MS-B86bl predicts that Nb<sub>4</sub>Mo<sub>4</sub>O<sub>19</sub>N [I4mm] has a DOS within ~0.4 eV of E<sub>F</sub> of 0.267 states/eV per atom.
DFT-LDA predicts that a neutral As vacancy (5-fold site) in MoAs2 [Cmc21] (36-atom cell) has a DOS within ~0.4 eV of E<sub>F</sub> of 0.499 states/eV per atom.
r2SCAN+rVV10 gives HfNi<sub>6</sub>Sb [P4/mmm] a DOS within ~0.4 eV of E<sub>F</sub> of 0.520 states/eV per atom.
r2SCAN+D3(BJ)-ATM gives a germanium dopant on a silicon site (Ge<sub>Si</sub>) in Pd<sub>4</sub>Si [Fdd2] (25% Ge doping) a DOS within ~0.4 eV of E<sub>F</sub> of 0.428 states/eV per atom.